{"compound": "Mo-Fe-Pt-Ni compound MoFePtNi", "system": "(100)-oriented film, t ≈ 7 Å, outermost Fe atoms replaced with Ru", "method": "optPBE-vdW", "remark": "doubtful", "electronic density of states near the Fermi level (within about 0.2 eV) [states/eV per atom]": 1.145, "electron spin polarization in an energy window around E_F [%]": -9.78, "largest atomic spin magnetic moment [μB]": 1.988}